Calculated properties

Crystal; Space group; System; Method; Formation energy without structural relaxation [eV]; Change in net magnetic moment [Bohr magnetons]
S₃SnZr; Pnma, #62; neutral sulfur vacancy (V_S), site 4c at 0.27 0.25 0.22, S-rich; r2SCAN+rVV10; 3.24; 0.0